Simulation summary

1. Nb2BCl2 (P-3m1): r2SCAN+rVV10 density 5.17 g/cm³, energy above competing phases 3 meV/atom, cohesive energy 5.76 eV/atom, states at Fermi level 0.28 per eV per atom
2. Cu$_{4}$SnP$_{10}$ (R3m): r2SCAN density 4.18 g/cm³, energy above competing phases -24 meV/atom, cohesive energy 3.69 eV/atom
3. Cu$_{3}$TaPdTe$_{4}$ (P$\bar{4}$3m), temperature: 300, bands: hse06, carriers: electrons, doping: 19: phonons at Γ and the response to a field (r2SCAN) static permittivity, as AMSET was given it 12.8, polar phonon's effective energy 11 meV
4. Pd$_{2}$BiTe (P$\bar{6}$m2): r2SCAN+rVV10 density 10.43 g/cm³, energy above competing phases -7 meV/atom, cohesive energy 3.85 eV/atom, states at Fermi level 0.46 per eV per atom
5. NbMoO$_{5}$(OH) (P2$_{1}$): r2SCAN volume 11 Å³/atom
6. SrPt$_{3}$Be$_{2}$ (P6/mmm): r2SCAN formation energy -0.9 eV/atom
7. RaSeO$_{4}$ (I4$_{1}$/a): r2SCAN magnetic moment 0.0 μB/atom
8. LiMg2Sb (Fm-3m): r2SCAN magnetic moment 0.0 μB/atom
9. KBr$_{2}$Cl (P4/mmm): r2SCAN+rVV10 formation energy -1.1 eV/atom
10. CaInBrCl$_{2}$ (Cmcm): r2SCAN+rVV10 magnetic moment 0.0 μB/atom
11. Tl$_{2}$ReNCl$_{4}$ (P4mm): r2SCAN with spin-orbit coupling Rashba coefficient of the conduction edge in r2SCAN 0.05 eV Å, valley splitting of the valence edge in r2SCAN 0.000 meV
12. CaFe$_{2}$P$_{2}$ (I4/mmm): PBE magnetic moment 0.0 μB/atom
13. ScPb (P4/mmm): r2SCAN density 8.58 g/cm³, energy above competing phases 97 meV/atom, cohesive energy 3.85 eV/atom, states at Fermi level 0.48 per eV per atom
14. NaTlHPO$_{3}$ (C2): HSE06 computed band gap 5.2 eV
15. spinel HgAl$_{2}$S$_{4}$: r2SCAN least direct gap in r2SCAN, from whose bands the model starts 1.76 eV
16. Li$_{3}$BaCd$_{2}$P$_{3}$ (R3m): HSE06 computed least direct gap 1.38 eV